Calculated properties

* SrAgAs in Immm: PET-MAD-S 1.6 (machine-learned potential) (remark: without LO-TO splitting) top zone-centre optical mode 185 cm-1